Computed values

We ran MACE-MPA-0 (machine-learned potential) on SrRhGa (space group P4/nmm) (remark: without LO-TO splitting) and found that its highest phonon wavenumber at q = 0 (without LO–TO splitting) is 209 cm^-1.
When SiSn (space group P6_3mc) is calculated with HSE (remark: without LO-TO splitting), the highest phonon wavenumber at q = 0 (without LO–TO splitting) is 359 cm^-1.
We ran r²SCAN on In2Al3As4Sb (space group R3m) (on the lattice of In2Al3P4Sb) (remark: without LO-TO splitting) and found that its highest phonon wavenumber at q = 0 (without LO–TO splitting) is 404 cm^-1.
We ran GGA-PBEsol on SnGe3Si2N8 (space group R3m) (remark: without LO-TO splitting) and found that its highest phonon wavenumber at q = 0 (without LO–TO splitting) is 940 cm^-1.